Crystal & Space group & System & Theory & ΔH_sol(O on N site) [eV] & Solution energy of O on the N site at saturation [eV] & Volume change per O atom substituting for N [Å3] \\
\hline
CeSmN2 & I41/amd & dilute O solute & r²SCAN & -6.52 & 0.08 & -0.4 \\